Calculated properties

With r2SCAN, we obtain for RbRhF4 in I4/mcm a mean Bader basin volume (Rb) of 25.7 Å³, a mean Bader basin volume (Rh) of 12.0 Å³ and a mean Bader basin volume (F) of 13.8 Å³.

With r2SCAN+rVV10, we obtain for C11H13Br2N3Ni in P-1 a mean Bader basin volume (N) of 11.3 Å³, a mean Bader basin volume (H) of 6.3 Å³, a mean Bader basin volume (Ni) of 11.5 Å³, a mean Bader basin volume (C) of 10.0 Å³ and a mean Bader basin volume (Br) of 36.3 Å³.

With r2SCAN, we obtain for Dy4Ni10Ga21 in C2/m a mean Bader basin volume (Dy) of 15.6 Å³, a mean Bader basin volume (Ni) of 14.2 Å³ and a mean Bader basin volume (Ga) of 15.3 Å³.

Calculations on Sr2Ni4GeP3 in P4mm with r2SCAN yield a mean Bader basin volume (Sr) of 17.8 Å³, a mean Bader basin volume (Ni) of 12.9 Å³, a mean Bader basin volume (Ge) of 20.1 Å³ and a mean Bader basin volume (P) of 20.7 Å³.

With r2SCAN, we obtain for ScPt6Sb in P4/mmm a mean Bader basin volume (Sc) of 9.1 Å³, a mean Bader basin volume (Pt) of 17.5 Å³ and a mean Bader basin volume (Sb) of 15.1 Å³.

Calculations on C18H16O3 in P21 with r2SCAN+rVV10 yield a mean Bader basin volume (C) of 10.3 Å³, a mean Bader basin volume (H) of 6.0 Å³ and a mean Bader basin volume (O) of 15.6 Å³.

Calculations on Cs2CeAc2S6 in C2/m with r2SCAN+rVV10 yield a mean Bader basin volume (Cs) of 39.4 Å³, a mean Bader basin volume (Ce) of 18.8 Å³, a mean Bader basin volume (Ac) of 25.4 Å³ and a mean Bader basin volume (S) of 36.5 Å³.

With r2SCAN, we obtain for orthorhombic BaF2 a mean Bader basin volume (Ba) of 23.1 Å³ and a mean Bader basin volume (F) of 15.3 Å³.

With r2SCAN+rVV10, we obtain for AgAu2SnTe4 in I-42m a mean Bader basin volume (Ag) of 24.8 Å³, a mean Bader basin volume (Au) of 28.9 Å³, a mean Bader basin volume (Sn) of 27.2 Å³ and a mean Bader basin volume (Te) of 35.6 Å³.

Calculations on Ca2PdPt3Si4 in P-4m2 with r2SCAN yield a mean Bader basin volume (Ca) of 12.9 Å³, a mean Bader basin volume (Pd) of 19.4 Å³, a mean Bader basin volume (Pt) of 25.6 Å³ and a mean Bader basin volume (Si) of 13.0 Å³.

With r2SCAN, we obtain for Sr2InRuO6 in C2/m a mean Bader basin volume (Sr) of 16.1 Å³, a mean Bader basin volume (In) of 10.9 Å³, a mean Bader basin volume (Ru) of 9.6 Å³ and a mean Bader basin volume (O) of 12.9 Å³.

Calculations on Zr4ReZn3 in P4/mmm with r2SCAN yield a mean Bader basin volume (Zr) of 15.7 Å³, a mean Bader basin volume (Re) of 24.3 Å³ and a mean Bader basin volume (Zn) of 19.9 Å³.

Calculations on TeSe in Cmcm with r2SCAN+rVV10 yield a mean Bader basin volume (Te) of 28.0 Å³ and a mean Bader basin volume (Se) of 25.6 Å³.

Calculations on KCrMo2O8 in P-3m1 with r2SCAN+U yield a mean Bader basin volume (K) of 19.2 Å³, a mean Bader basin volume (Cr) of 7.5 Å³, a mean Bader basin volume (Mo) of 11.3 Å³ and a mean Bader basin volume (O) of 17.4 Å³.

With r2SCAN, we obtain for SrCaGe in P-62m a mean Bader basin volume (Sr) of 22.8 Å³, a mean Bader basin volume (Ca) of 17.0 Å³ and a mean Bader basin volume (Ge) of 52.1 Å³.

Calculations on W2MoSe6 in P3m1 with r2SCAN+rVV10 yield a mean Bader basin volume (W) of 14.2 Å³, a mean Bader basin volume (Mo) of 13.8 Å³ and a mean Bader basin volume (Se) of 24.9 Å³.

Calculations on Au2Sb in Cmcm with r2SCAN yield a mean Bader basin volume (Au) of 20.7 Å³ and a mean Bader basin volume (Sb) of 21.0 Å³.

Calculations on HfCoCuIn in F-43m with r2SCAN yield a mean Bader basin volume (Hf) of 14.2 Å³, a mean Bader basin volume (Co) of 15.8 Å³, a mean Bader basin volume (Cu) of 15.1 Å³ and a mean Bader basin volume (In) of 17.9 Å³.

Calculations on Ti3VGa2 in P-3m1 with r2SCAN yield a mean Bader basin volume (Ti) of 11.9 Å³, a mean Bader basin volume (V) of 14.9 Å³ and a mean Bader basin volume (Ga) of 21.2 Å³.

Calculations on ScNi15Zn4 in P4/mmm with r2SCAN yield a mean Bader basin volume (Sc) of 9.1 Å³, a mean Bader basin volume (Ni) of 11.7 Å³ and a mean Bader basin volume (Zn) of 10.5 Å³.

With r2SCAN, we obtain for YNi4In in F-43m a mean Bader basin volume (Y) of 13.5 Å³, a mean Bader basin volume (Ni) of 13.5 Å³ and a mean Bader basin volume (In) of 17.7 Å³.

With r2SCAN, we obtain for La2RhPtP2 in P-6m2 a mean Bader basin volume (La) of 20.6 Å³, a mean Bader basin volume (Rh) of 20.8 Å³, a mean Bader basin volume (Pt) of 23.3 Å³ and a mean Bader basin volume (P) of 20.2 Å³.

Calculations on TaPdAl in I4mm with r2SCAN yield a mean Bader basin volume (Ta) of 17.9 Å³, a mean Bader basin volume (Pd) of 19.9 Å³ and a mean Bader basin volume (Al) of 8.5 Å³.

Calculations on Na4YSc3Se8 in R-3m with r2SCAN yield a mean Bader basin volume (Na) of 9.5 Å³, a mean Bader basin volume (Y) of 14.7 Å³, a mean Bader basin volume (Sc) of 10.9 Å³ and a mean Bader basin volume (Se) of 36.6 Å³.